Formula	Space group	Case	Theory	Remark	Result
BaPd2Sn	Pnma	-	r2SCAN meta-GGA	-	bulk modulus B$_0$ 69 GPa
SnSe	Cmcm	-	the study of doping limits (r²SCAN+rVV10, against HSE06's band edges)	-	n-type doping limit below the CBM 0.12 eV
Zr$_{10}$KO$_2$N$_9$	P$\bar{3}$m1	-	r2SCAN meta-GGA	-	Wulff area fraction of the main facet family 57 %; E$_{form}$ (5 nm NP) -1.943 eV atom⁻¹; Wulff shape sphericity Ψ 0.75
TaBO4	I41/a	-	r2SCAN meta-GGA	-	formation enthalpy -2.7 eV atom⁻¹
Sr7Sn23Sb2O32	P1	-	HSE06 hybrid DFT	-	V/N 19 Å3/atom
Cd$_4$V$_3$C$_2$	R$\bar{3}$m	(0001)-oriented surface	r2SCAN meta-GGA	-	surface energy per unit area 0.3 J/m^2
InNi$_7$Ag$_{23}$KF$_{48}$	P$\bar{1}$	-	r²SCAN+U	-	V/N 14 Å3/atom
1T-CrSe$_2$	-	-	r2SCAN meta-GGA	-	V/N 21 Å3/atom
hexagonal Nd$_2$O$_3$	-	(01$\bar{1}$1)-oriented surface	r2SCAN meta-GGA	about 0.5 eV more on a face of like energy; 4f levels left out	semi-local DFT ionization potential (IP) 5.54 eV; EA (semi-local DFT) 1.30 eV
Ru$_{15}$Ti$_{16}$Sb	Fm$\bar{3}$m	-	r2SCAN meta-GGA	-	volumetric mass density 8.51 g cm⁻³; decomposition energy ΔE$_d$ (compound minus competing phases) 60 meV per atom; energy of cohesion 6.13 eV atom⁻¹; DOS(E$_F$) 0.35 per eV per atom
Hf$_3$C$_2$Te	P6$_3$/mmc	-	r2SCAN meta-GGA	-	bulk modulus B$_0$ 174 GPa
MnKS$_2$	C2/c	-	r2SCAN meta-GGA	-	volumetric mass density 2.44 g cm⁻³; decomposition energy ΔE$_d$ (compound minus competing phases) 42 meV per atom; energy of cohesion 3.63 eV atom⁻¹
Hg$_4$MgSeS$_4$	I$\bar{4}$	-	QSGW	-	calculated VBM–CBM gap 1.5 eV
SnBe$_2$Ge$_2$As$_2$Te	P$\bar{4}$m2	-	HSE06 hybrid DFT	-	calculated smallest valence-to-conduction band separation at the same k-point 0.59 eV
CsAl3Ge3O11	P21	-	r2SCAN meta-GGA	-	Wulff area fraction of the main facet family 65 %
Zn$_4$Mg$_{15}$O$_{19}$	R$\bar{3}$	-	G0W0 from r²SCAN	-	offset of the lowest direct bandgap above the fundamental bandgap in one-shot GW before excitonic corrections 0.19 eV